Relaxed structures from a DFT study of these cases:
- an O vacancy with added N near the interface of amorphous HfO2 on amorphous InGaZn4O7
- an O vacancy near the interface of amorphous HfO2 on amorphous InGaZn4O7

They can include metastable forms and reference structures, such as a clean host or a free molecule. Learned potentials proposed many of the starting structures, and made any amorphous part.

A periodic cell (Ga11Hf40In11NO156Zn44, charge +5), relaxed in r2SCAN:
263
Lattice="11 0 0 0 11 0 0 0 26.5684" pbc="T T T"
O 4.45 8.556 0.102
O 2.956 6.432 0.639
O 10.925 7.156 0.635
In 1.377 2.655 0.789
O 9.709 9.547 0.935
O 6.759 8.999 0.986
O 1.905 10.004 1.107
Zn 0.12 10.86 1.078
Zn 7.308 7.135 1.156
O 6.15 5.57 1.292
Zn 5.833 1.815 1.443
Zn 2.88 8.379 1.389
O 1.257 4.556 1.489
O 5.146 10.992 1.513
In 7.965 10.551 1.64
Zn 3.28 0.115 2.047
O 10.791 1.626 1.99
Zn 4.402 5.984 1.984
Zn 10.118 7.957 2.245
O 7.724 1.492 2.3
O 2.554 1.901 2.377
O 5.324 3.299 2.546
Zn 5.491 9.189 2.553
O 8.851 4.169 2.66
Zn 6.881 4.386 2.689
Ga 9.232 2.403 2.756
O 8.371 7.287 2.824
O 4.192 7.821 2.828
Zn 1.421 5.209 3.256
O 3.402 5.442 3.617
O 6.996 10.001 3.624
Zn 0.926 1.874 3.665
In 3.663 3.222 3.703
O 0.049 6.51 3.698
O 10.218 9.187 3.946
O 3.91 10.601 3.933
In 8.995 5.718 4.135
Zn 5.701 0.274 4.374
O 1.666 3.523 4.44
Zn 8.136 8.681 4.441
O 9.891 1.907 4.485
Ga 3.577 7.096 4.539
O 2.132 8.371 4.524
O 7.032 4.915 4.612
Zn 10.079 10.978 4.665
Ga 0.36 7.957 4.802
O 1.223 0.336 5.039
O 4.962 2.084 5.013
Ga 2.673 10.055 5.115
Zn 6.295 3.395 5.432
O 8.213 7.218 5.699
O 4.965 7.407 5.707
Zn 0.963 4.669 5.915
O 9.973 4.96 5.898
Zn 9.479 3.064 6.073
Zn 6.467 6.186 6.063
O 8.859 10.495 6.097
O 2.262 6.086 6.262
O 5.919 10.875 6.404
Ga 1.155 1.356 6.598
O 0.053 7.962 6.612
O 7.676 2.461 6.732
Zn 5.289 9.011 6.72
Zn 4.616 1.37 6.766
Ga 7.607 0.55 6.903
O 0.356 2.949 6.927
O 5.321 4.533 6.867
O 3.174 9.508 6.853
Zn 3.676 5.341 7.336
In 9.401 6.559 7.334
Zn 10.09 9.581 7.275
O 2.812 1.171 7.404
Zn 1.933 7.67 7.525
O 0.29 0.136 7.73
O 7.577 5.555 8.056
In 6.561 3.685 8.385
O 6.267 8.344 8.35
Ga 2.537 10.47 8.406
O 5.158 2.081 8.544
O 7.678 0.3 8.72
Zn 0.534 3.874 8.687
O 3.484 6.885 8.737
O 9.298 8.408 8.682
O 10.682 5.625 8.768
O 2.502 4.1 8.903
O 1.565 8.987 9.024
Zn 3.261 2.344 9.189
Ga 0.199 0.913 9.413
Zn 4.528 8.378 9.392
Zn 5.705 0.544 9.534
O 4.131 10.279 9.555
O 10.505 2.551 9.739
In 6.638 6.499 9.66
In 7.612 9.362 9.743
O 2.002 0.82 9.856
O 5.263 4.924 10.11
In 10.809 8.849 10.149
Zn 8.232 1.389 10.347
In 3.199 5.545 10.303
O 7.3 3.133 10.411
O 10.154 10.816 10.387
Ga 10.238 5.907 10.494
O 8.374 6.121 10.903
O 5.915 8.125 10.876
O 6.841 0.006 11.027
O 4.071 1.974 11.222
O 0.4 7.164 11.22
Zn 5.517 3.357 11.33
O 8.85 8.856 11.436
In 3.265 10.938 11.417
Zn 8.384 4.253 11.588
Zn 10.682 2.61 11.69
O 10.4 4.535 11.719
O 2.282 4.677 12.042
O 3.647 7.042 11.97
O 9.037 1.546 12.241
Zn 2.619 2.787 12.209
Zn 1.932 7.977 12.237
O 1.68 9.88 12.243
Zn 9.346 10.58 12.169
Zn 8.362 7.368 12.527
Ga 5.094 8.092 12.591
Zn 6.404 10.832 12.843
O 0.987 1.886 12.859
O 4.588 9.987 12.886
Zn 0.499 5.457 13.108
O 5.143 4.188 13.199
Zn 3.6 5.52 13.244
O 6.562 7.132 13.358
O 8.213 4.085 13.537
Zn 0.842 10.985 13.603
O 6.519 1.637 13.714
Ga 8.3 2.266 13.804
Zn 6.623 5.206 13.878
O 9.619 6.606 13.874
O 1.485 7.073 13.929
O 10.129 9.952 13.853
O 3.182 2.317 14.122
O 7.06 9.662 14.238
Zn 10.729 8.118 14.275
Hf 5.046 2.597 14.642
O 4.397 7.882 14.604
O 0.053 4.218 14.663
Hf 1.322 2.658 14.929
Zn 4.417 10.014 14.938
O 3.01 4.835 15.04
O 9.271 1.538 15.154
Hf 8.654 10.443 15.293
O 0.813 0.828 15.405
Hf 9.356 5.178 15.384
Hf 6.549 7.832 15.403
O 7.37 5.927 15.527
Hf 2.505 7.901 15.601
O 2.593 9.911 15.575
N 2.924 5.647 16.027
O 0.57 8.32 16.106
O 8.376 8.434 16.059
O 5.264 3.865 16.152
O 4.687 1.373 16.32
O 8.188 3.788 16.295
O 7.423 0.62 16.416
O 5.55 9.461 16.572
O 9.976 10.172 16.728
O 1.952 2.985 16.773
Hf 1.062 10.534 16.934
O 3.126 5.191 17.134
O 9.911 6.138 17.064
O 5.75 6.818 17.071
Hf 8.752 2.08 17.283
Hf 9.934 8.151 17.384
Hf 3.88 3.009 17.53
Hf 6.668 4.82 17.511
O 2.974 7.972 17.553
Hf 5.913 0.346 17.67
O 10.276 3.558 17.923
O 1.99 0.804 18.073
Hf 4.809 8.155 18.148
O 10.293 1.062 18.285
O 7.29 2.935 18.418
O 0.274 9.344 18.635
Hf 0.873 2.417 18.659
O 5.012 4.279 18.694
O 7.849 5.86 18.821
O 7.659 0.508 18.909
O 8.699 8.672 18.917
O 4.767 1.645 19.002
O 5.12 9.99 18.957
O 2.592 3.622 19.241
Hf 9.745 5.125 19.208
O 0.438 6.672 19.46
Hf 9.457 10.6 19.608
O 5.711 7.428 19.841
O 0.266 4.199 20.338
Hf 1.132 8.622 20.332
Hf 7.452 2.091 20.447
O 8.883 3.638 20.423
Hf 1.825 5.459 20.413
Hf 7.755 7.619 20.367
O 0.767 1.717 20.525
Hf 4.28 3.249 20.484
O 2.488 10.177 20.538
Hf 4.387 10.941 20.55
O 2.803 7.369 20.673
O 9.165 1.127 20.896
O 9.151 6.358 21.015
O 6.099 3.493 21.143
O 10.975 10.213 21.055
O 6.229 0.548 21.276
O 8.432 9.521 21.265
O 3.482 1.568 21.389
O 3.514 4.834 21.477
Hf 10.3 2.741 21.616
Hf 4.742 7.35 21.7
O 4.775 9.453 21.841
Hf 1.661 0.553 21.947
O 0.105 7.945 22.107
O 6.778 8.016 22.18
O 1.288 5.745 22.394
O 5.842 5.886 22.574
O 7.827 2.489 22.699
O 1.444 3.001 22.719
Hf 6.643 10.084 22.656
Hf 10.031 6.117 22.843
Hf 9.991 9.822 22.866
O 10.847 0.979 22.969
Hf 6.567 4.07 23.099
O 1.712 9.666 23.128
O 10.226 4.07 23.161
Hf 2.718 4.332 23.402
O 3.689 7.412 23.415
O 4.602 3.411 23.54
Hf 1.662 7.63 23.502
O 8.207 5.453 23.643
O 8.336 10.767 23.589
O 9.032 8.016 23.68
O 2.33 0.933 23.907
O 5.791 0.621 24.128
Hf 7.09 7.121 24.136
Hf 0.534 2.293 24.5
O 6.16 8.947 24.482
Hf 7.787 1.434 24.641
O 0.02 6.724 24.639
Hf 4.137 1.785 24.802
O 2.42 5.757 24.798
O 10.77 9.715 24.822
Zn 9.188 4.029 24.965
O 9.589 2.036 25.109
O 7.199 3.472 25.055
O 2.455 3.104 25.208
O 5.63 6.025 25.194
Hf 1.893 10.342 25.196
O 2.131 8.313 25.362
Hf 3.959 7.091 25.49
Hf 9.871 8.152 25.747
O 3.768 10.969 25.735
O 0.078 4.043 25.754
O 8.144 7.181 25.945
O 0.922 0.977 26.114
Hf 5.627 10.131 26.099
O 7.309 0.362 26.306
Zn 5.915 4.344 26.319
O 5.017 2.584 26.37
Hf 1.083 5.728 26.415

A periodic cell (Ga11Hf40In11NO156Zn44, charge +5), relaxed in r2SCAN:
263
Lattice="11 0 0 0 11 0 0 0 26.5684" pbc="T T T"
O 4.455 8.562 0.043
O 2.992 6.4 0.604
O 10.959 7.089 0.579
In 1.509 2.504 0.92
O 6.784 8.975 0.929
O 9.732 9.471 0.914
Zn 7.324 7.113 1.144
Zn 0.149 10.773 1.098
O 1.935 9.965 1.21
O 6.192 5.532 1.291
Zn 2.912 8.34 1.34
Zn 5.864 1.808 1.497
O 1.244 4.47 1.487
O 5.181 10.977 1.498
In 8.002 10.504 1.623
Zn 4.417 5.898 1.938
O 10.852 1.549 2.041
Zn 3.328 0.036 2.112
Zn 10.166 7.88 2.216
O 7.768 1.444 2.308
O 2.625 1.813 2.537
Zn 5.547 9.172 2.5
O 5.334 3.295 2.592
O 8.89 4.113 2.663
Zn 6.922 4.349 2.684
Ga 9.281 2.35 2.768
O 8.407 7.24 2.809
O 4.28 7.777 2.771
Zn 1.428 5.144 3.254
O 3.409 5.432 3.613
O 7.04 9.952 3.605
Zn 0.952 1.836 3.743
O 0.078 6.476 3.677
In 3.704 3.203 3.795
O 10.26 9.143 3.926
O 3.989 10.489 3.958
In 9.04 5.67 4.124
Zn 5.756 0.213 4.397
Ga 3.653 7.122 4.428
Zn 8.202 8.645 4.421
O 9.924 1.857 4.51
O 1.692 3.506 4.491
O 2.178 8.323 4.522
O 7.079 4.864 4.61
Zn 10.115 10.921 4.676
Ga 0.397 7.912 4.792
O 5.013 2.023 5.044
O 1.257 0.275 5.07
Ga 2.712 10.012 5.13
Zn 6.352 3.34 5.444
O 8.235 7.187 5.693
O 4.901 7.249 5.808
O 9.985 4.914 5.899
Zn 0.983 4.605 6.002
Zn 9.487 3.022 6.089
Zn 6.569 6.119 6.075
O 8.883 10.428 6.093
O 2.195 6.033 6.407
O 5.952 10.806 6.409
Ga 1.17 1.307 6.625
O 0.037 7.922 6.59
O 7.693 2.406 6.748
Zn 4.653 1.302 6.794
Zn 5.298 8.95 6.761
O 3.246 9.477 6.848
Ga 7.638 0.491 6.901
O 5.358 4.484 6.859
O 0.349 2.887 6.973
Zn 3.936 5.705 7.108
In 9.415 6.523 7.336
Zn 10.101 9.528 7.309
O 2.835 1.127 7.403
Zn 1.845 7.566 7.599
O 0.287 0.088 7.732
O 7.573 5.518 8.053
In 6.54 3.644 8.425
O 6.31 8.299 8.366
Ga 2.571 10.412 8.383
O 5.164 2.02 8.583
O 7.705 0.247 8.713
O 9.373 8.354 8.74
Zn 0.443 3.776 8.76
O 10.652 5.548 8.754
O 3.568 6.852 8.783
O 1.579 8.934 8.989
Zn 3.281 2.281 9.218
O 2.31 3.904 9.248
Ga 0.191 0.853 9.413
Zn 4.584 8.367 9.432
O 4.17 10.257 9.527
Zn 5.785 0.494 9.567
In 6.633 6.451 9.668
O 1.993 0.76 9.826
O 10.367 2.433 9.777
In 7.703 9.32 9.771
O 5.276 4.851 10.164
Zn 8.353 1.393 10.299
In 3.204 5.451 10.277
In 10.898 8.847 10.255
O 7.309 3.086 10.433
O 10.122 10.777 10.388
Ga 10.228 5.864 10.476
O 8.376 6.087 10.899
O 5.991 8.097 10.898
O 6.958 10.976 11.041
O 0.452 7.059 11.181
O 4.06 1.923 11.308
Zn 5.56 3.265 11.426
In 3.24 10.892 11.358
O 8.919 8.815 11.5
Zn 8.378 4.229 11.611
Zn 10.698 2.551 11.732
O 10.405 4.479 11.704
O 3.732 6.993 12.041
O 1.599 9.763 11.996
O 2.294 4.676 12.147
Zn 1.993 7.891 12.155
Zn 9.358 10.581 12.205
O 9.045 1.547 12.289
Zn 2.619 2.77 12.266
Zn 8.314 7.324 12.509
Ga 5.154 8.111 12.6
O 4.651 10.03 12.73
O 1.015 1.799 12.904
Zn 6.468 10.873 12.854
Zn 0.535 5.427 13.061
Zn 3.767 5.369 13.169
O 5.209 4.083 13.297
O 6.566 7.118 13.427
O 8.193 4.134 13.562
Zn 0.985 10.877 13.626
O 6.506 1.667 13.705
Ga 8.26 2.298 13.81
O 9.506 6.581 13.922
O 1.432 7.098 13.867
O 10.223 9.958 13.86
Zn 6.6 5.21 14.019
O 3.093 2.582 14.268
Zn 10.617 8.078 14.301
O 7.174 9.695 14.279
O 10.97 4.259 14.638
O 4.541 8.249 14.586
Zn 4.328 10.265 14.73
Hf 4.969 2.397 14.81
O 2.349 10.029 14.859
Hf 1.18 2.654 14.968
O 9.287 1.542 15.131
O 3.599 5.524 15.289
Hf 2.434 8.135 15.335
Hf 9.324 5.188 15.407
Hf 6.717 8.031 15.445
Hf 8.831 10.431 15.357
O 0.801 0.882 15.587
O 7.155 5.995 15.78
O 4.823 0.681 15.932
N 3.896 6.578 15.941
O 8.596 8.407 16.031
O 8.092 3.728 16.147
O 0.572 8.214 16.076
O 5.131 3.652 16.276
O 7.507 0.467 16.517
O 1.85 3.369 16.703
O 4.84 6.46 16.78
O 10.131 10.177 16.812
O 5.805 8.977 17.004
Hf 1.225 10.516 17.027
O 9.861 6.104 17.132
Hf 8.787 2.05 17.172
O 2.783 8.922 17.237
Hf 3.431 4.364 17.421
Hf 6.697 4.569 17.498
Hf 10.164 8.095 17.544
Hf 5.891 0.034 17.699
O 10.19 3.545 17.709
O 1.853 0.943 18.137
O 2.878 6.13 18.194
O 7.311 2.81 18.332
Hf 4.212 8.042 18.415
O 10.101 1.168 18.458
Hf 0.745 2.524 18.707
O 5.033 4.346 18.679
O 7.683 5.788 18.742
O 0.312 9.535 18.721
O 8.73 8.628 18.881
O 7.475 0.205 19.01
O 4.658 9.921 18.961
O 2.595 3.628 19.119
Hf 9.617 5.051 19.124
O 5.125 1.488 19.216
O 0.409 7.072 19.335
Hf 9.381 10.563 19.601
O 5.681 7.41 19.724
O 0.37 4.445 19.879
Hf 1.893 5.704 20.006
Hf 4.289 3.191 20.248
Hf 7.265 1.932 20.334
O 8.882 3.524 20.27
Hf 7.71 7.603 20.27
O 2.998 7.7 20.27
Hf 1.116 8.803 20.409
O 0.589 1.987 20.649
O 2.425 10.37 20.599
Hf 4.373 10.989 20.617
O 8.942 0.998 20.935
O 9.129 6.323 20.869
O 6.05 3.423 21.123
O 10.918 10.356 21.085
O 3.559 4.994 21.158
O 3.41 1.676 21.318
O 8.404 9.443 21.265
O 6.194 0.531 21.447
Hf 4.758 7.348 21.637
Hf 9.912 2.619 21.777
Hf 1.601 0.731 21.925
O 4.777 9.418 21.852
O 1.366 5.992 22.142
O 6.754 7.927 22.117
O 0.006 8.055 22.096
O 7.921 2.549 22.649
O 5.755 5.847 22.588
Hf 10.002 6.193 22.724
Hf 6.663 10 22.668
Hf 9.961 9.863 22.873
O 10.835 1.071 23.024
O 1.637 3.197 22.973
Hf 6.512 4.058 23.036
O 10.264 4.2 22.964
Hf 2.837 4.653 23.087
O 1.704 9.714 23.07
O 3.583 7.286 23.285
O 8.183 5.463 23.524
Hf 1.574 7.703 23.493
O 4.551 3.49 23.584
O 8.311 10.799 23.591
O 8.971 8.037 23.676
O 2.332 0.993 23.889
Hf 7.078 7.086 24.144
O 5.774 0.632 24.228
O 6.141 8.919 24.453
Hf 0.605 2.375 24.597
O 0.012 6.725 24.555
Hf 7.755 1.441 24.689
Zn 9.174 4.089 24.83
O 2.417 5.685 24.773
O 10.787 9.639 24.77
Hf 4.088 1.892 24.876
O 9.573 2.116 25.02
O 7.183 3.498 24.971
Hf 1.894 10.389 25.137
O 5.614 6.045 25.205
O 2.175 8.353 25.314
Hf 3.924 7.091 25.439
O 0.008 4.106 25.649
O 2.428 2.92 25.658
Hf 9.873 8.098 25.722
O 3.731 0.018 25.759
O 8.161 7.085 25.923
O 0.823 0.876 26.103
Hf 5.608 10.172 26.065
O 7.363 0.333 26.314
Zn 5.957 4.357 26.292
O 5.134 2.581 26.401
Hf 1.097 5.617 26.4

A periodic cell (Ga11Hf40In11NO156Zn44, charge +4, net moment 1 μB), relaxed in r2SCAN:
263
Lattice="11 0 0 0 11 0 0 0 26.5684" pbc="T T T"
O 4.444 8.565 0.114
O 2.951 6.446 0.648
O 10.92 7.158 0.635
In 1.42 2.654 0.773
O 9.708 9.553 0.935
O 6.759 9 0.98
O 1.895 10.007 1.137
Zn 0.116 10.87 1.079
Zn 7.31 7.138 1.152
O 6.15 5.575 1.3
Zn 5.847 1.814 1.435
Zn 2.872 8.383 1.4
O 1.265 4.551 1.486
O 5.152 10.993 1.521
In 7.964 10.553 1.636
Zn 3.284 0.112 2.049
O 10.81 1.639 1.989
Zn 4.404 6.005 1.985
Zn 10.12 7.969 2.241
O 7.74 1.493 2.305
O 2.573 1.905 2.377
Zn 5.493 9.185 2.548
O 5.348 3.29 2.553
O 8.862 4.174 2.659
Zn 6.892 4.391 2.689
Ga 9.248 2.409 2.752
O 8.376 7.291 2.822
O 4.19 7.826 2.843
Zn 1.433 5.211 3.248
O 3.413 5.441 3.615
O 7.001 9.999 3.62
Zn 0.941 1.878 3.658
In 3.679 3.226 3.699
O 0.06 6.513 3.695
O 10.224 9.192 3.944
O 3.916 10.611 3.937
In 9.005 5.725 4.133
Zn 5.712 0.278 4.366
O 1.68 3.526 4.436
Zn 8.142 8.687 4.444
O 9.902 1.913 4.485
O 2.138 8.375 4.527
O 7.046 4.916 4.614
Ga 3.576 7.086 4.561
Zn 10.087 10.983 4.667
Ga 0.365 7.962 4.797
O 1.229 0.339 5.036
O 4.974 2.086 5.01
Ga 2.681 10.058 5.114
Zn 6.307 3.396 5.433
O 8.225 7.222 5.696
O 4.985 7.414 5.7
Zn 0.978 4.679 5.904
O 9.988 4.967 5.893
Zn 9.492 3.071 6.073
Zn 6.476 6.184 6.07
O 8.862 10.491 6.092
O 2.292 6.095 6.241
O 5.934 10.877 6.396
Ga 1.159 1.362 6.595
O 0.063 7.964 6.608
O 7.693 2.462 6.729
Zn 5.306 9.014 6.717
Zn 4.625 1.364 6.757
O 3.192 9.509 6.848
Ga 7.618 0.553 6.907
O 0.374 2.963 6.919
O 5.329 4.534 6.86
In 9.413 6.565 7.333
Zn 10.099 9.587 7.278
O 2.819 1.168 7.394
Zn 3.669 5.31 7.358
Zn 1.947 7.674 7.521
O 0.268 0.164 7.72
O 7.587 5.559 8.039
O 6.283 8.35 8.349
In 6.567 3.689 8.386
Ga 2.557 10.472 8.402
O 5.173 2.078 8.523
O 7.684 0.303 8.723
Zn 0.566 3.884 8.682
O 3.482 6.885 8.741
O 9.306 8.414 8.681
O 10.693 5.623 8.761
O 2.542 4.109 8.858
O 1.558 9.004 8.996
Zn 3.277 2.344 9.184
Ga 0.211 0.925 9.412
Zn 4.541 8.371 9.384
Zn 5.703 0.558 9.548
O 4.143 10.271 9.547
O 10.557 2.574 9.749
In 6.658 6.5 9.653
O 2.015 0.815 9.845
In 7.62 9.368 9.751
O 5.287 4.913 10.075
In 10.819 8.866 10.152
In 3.224 5.537 10.31
Zn 8.232 1.379 10.367
O 7.319 3.133 10.405
O 10.15 10.833 10.378
Ga 10.255 5.91 10.491
O 8.389 6.128 10.893
O 5.908 8.101 10.872
O 6.835 0.003 11.031
O 4.101 1.956 11.171
O 0.419 7.174 11.186
Zn 5.536 3.359 11.329
O 8.863 8.871 11.438
In 3.277 10.923 11.414
Zn 8.389 4.263 11.598
Zn 10.706 2.62 11.706
O 10.4 4.544 11.724
O 2.285 4.621 11.984
O 3.645 6.98 11.995
O 9.049 1.553 12.24
Zn 2.648 2.741 12.192
Zn 1.946 7.971 12.227
O 1.67 9.875 12.211
Zn 9.399 10.588 12.187
Zn 8.371 7.377 12.526
Ga 5.088 8.041 12.593
O 1.007 1.893 12.868
O 4.596 9.947 12.861
Zn 6.401 10.82 12.853
Zn 0.5 5.427 13.127
O 5.163 4.172 13.166
Zn 3.541 5.437 13.293
O 6.58 7.127 13.352
O 8.201 4.087 13.541
Zn 0.913 10.987 13.644
O 6.527 1.625 13.73
Ga 8.308 2.269 13.804
Zn 6.606 5.209 13.899
O 9.62 6.616 13.871
O 1.466 7.043 13.883
O 10.16 9.964 13.865
O 3.245 2.192 14.067
O 7.097 9.654 14.223
Zn 10.738 8.123 14.272
Hf 5.061 2.613 14.64
O 4.41 7.841 14.595
O 0.013 4.177 14.657
Hf 1.417 2.73 14.931
Zn 4.365 9.941 14.899
O 2.847 4.627 14.951
O 9.254 1.532 15.163
Hf 8.662 10.453 15.301
O 0.87 0.871 15.414
Hf 9.366 5.191 15.384
Hf 6.557 7.848 15.4
O 2.53 9.821 15.429
O 7.379 5.946 15.527
Hf 2.498 7.753 15.592
N 2.734 5.589 15.971
O 5.316 3.94 16.118
O 0.567 8.259 16.104
O 8.37 8.454 16.085
O 8.21 3.816 16.313
O 4.688 1.479 16.363
O 7.429 0.606 16.451
O 5.511 9.495 16.543
O 10.021 10.167 16.7
O 1.959 2.905 16.824
Hf 1.093 10.454 16.841
O 3.131 5.178 17.112
O 9.899 6.132 17.08
O 5.787 6.861 17.086
Hf 8.743 2.098 17.284
Hf 9.936 8.145 17.395
Hf 3.89 3.177 17.497
Hf 6.677 4.859 17.508
O 2.958 8.025 17.539
Hf 5.879 0.393 17.672
O 10.304 3.552 17.957
O 1.915 0.672 18.096
Hf 4.793 8.184 18.131
O 10.216 1.077 18.33
O 7.273 2.936 18.409
Hf 0.888 2.33 18.626
O 0.255 9.324 18.631
O 5.037 4.332 18.726
O 7.855 5.881 18.843
O 7.608 0.5 18.949
O 8.682 8.682 18.922
O 5.081 10.019 18.94
O 4.76 1.677 19.036
Hf 9.753 5.117 19.212
O 2.559 3.639 19.265
O 0.43 6.672 19.452
Hf 9.425 10.607 19.617
O 5.692 7.454 19.837
Hf 1.12 8.633 20.321
Hf 7.427 2.088 20.443
O 8.857 3.63 20.422
O 0.222 4.263 20.438
Hf 1.817 5.456 20.398
Hf 7.741 7.611 20.356
O 0.758 1.744 20.537
Hf 4.264 3.245 20.472
O 2.477 10.184 20.56
Hf 4.376 10.953 20.555
O 2.788 7.374 20.678
O 9.135 1.123 20.923
O 9.136 6.364 21.032
O 10.959 10.222 21.052
O 6.076 3.481 21.166
O 6.21 0.548 21.306
O 8.415 9.521 21.283
O 3.466 1.574 21.404
O 3.507 4.843 21.485
Hf 10.274 2.745 21.617
Hf 4.727 7.347 21.692
O 4.768 9.449 21.836
Hf 1.648 0.565 21.951
O 0.097 7.951 22.105
O 6.766 8.007 22.18
O 1.296 5.76 22.414
O 5.831 5.886 22.583
O 7.814 2.491 22.72
O 1.449 3.01 22.743
Hf 6.637 10.072 22.654
Hf 10.036 6.106 22.834
Hf 9.977 9.823 22.861
O 10.838 0.987 22.98
Hf 6.551 4.07 23.108
O 1.695 9.678 23.135
O 10.221 4.055 23.182
Hf 2.713 4.351 23.397
O 3.683 7.418 23.418
Hf 1.655 7.638 23.498
O 4.589 3.419 23.567
O 8.204 5.448 23.647
O 8.322 10.762 23.603
O 9.026 8.013 23.68
O 2.329 0.94 23.911
Hf 7.083 7.116 24.128
O 5.773 0.618 24.155
Hf 0.514 2.312 24.505
O 6.149 8.942 24.488
Hf 7.778 1.438 24.64
O 0.018 6.731 24.639
Hf 4.123 1.789 24.813
O 2.423 5.758 24.814
O 10.757 9.717 24.823
Zn 9.168 4.038 24.976
O 9.573 2.042 25.126
O 7.181 3.475 25.07
O 2.433 3.099 25.249
O 5.621 6.032 25.203
Hf 1.877 10.35 25.187
O 2.127 8.324 25.361
Hf 3.952 7.105 25.492
Hf 9.865 8.149 25.739
O 0.057 4.059 25.76
O 3.748 10.975 25.755
O 8.14 7.175 25.943
O 0.904 0.975 26.112
Hf 5.617 10.14 26.094
O 7.294 0.375 26.319
Zn 5.898 4.35 26.325
O 4.995 2.593 26.387
Hf 1.077 5.729 26.416
